First-principles data

Task: estimate the PBEsol ΔSCF on r2SCAN+rVV10 geometries result for a Cl atom (bonded to Ta; Cl-Ta 2.25 Å) of intact adsorbed TaCl5 on a-SiO2 (4.1 Si-CH3/nm²) (surface coverage 0.69 nm⁻²) (remark: not checked against measurements; one small patch, and a learned potential made the glass).
Answer: Cl 2p3/2 BE relative to that of Cl bound to Ta in TaCl5 vapor (2.27 Å from the adjacent heavy atom) -1.40 eV

Task: estimate the PBEsol ΔSCF on r2SCAN+rVV10 geometries result for a Cl atom (in Cl5Si2; bonded to Si; one of 2 alike) of reacted Si2Cl6 (split into Cl5Si2 (on Al and O) and Cl (on Al)) on bare α-Al2O3(0001) (coverage 0.73 per nm²) (remark: not checked against measurements; other products may be lower).
Answer: Cl 2p3/2 BE shift (reference: Cl attached to Si in Si2Cl6 vapor) -1.94 eV

Task: estimate the PBEsol ΔSCF on r2SCAN+rVV10 geometries result for a Cl atom (in Cl3W; bonded to W, and to Ru of the surface) of the adsorbed product of the step WCl4* → WCl3* + Cl* (earlier: WCl5 dissociates at its bond to Cl) on bare Ru(0001) (coverage 0.99 per nm²) (remark: not checked against measurements; the product may have lower forms).
Answer: Cl 2p3/2 core-level shift (CLS) from Cl bound to H in gas-phase HCl after conversion to the vacuum scale by adding the adsorbate-free surface's work function -3.19 eV

Task: estimate the HSE06 ΔSCF on r2SCAN+rVV10 geometries result for a Cl atom (bonded to Mo; one of 2 alike) of intact adsorbed MoOCl4 on amorphous HfO2 surface at a coverage of 6.7 OH per nm² (surface coverage 0.84 nm⁻²) (remark: not checked against measurements; one small patch, and a learned potential made the glass; at best metastable, as a reacted form is lower; a bond of the surface opens; less sure, as electrons probably drifted into a level that the hole pulls down).
Answer: Cl 2p3/2 BE shift (reference: Cl attached to Mo in MoOCl4 vapor) -2.44 eV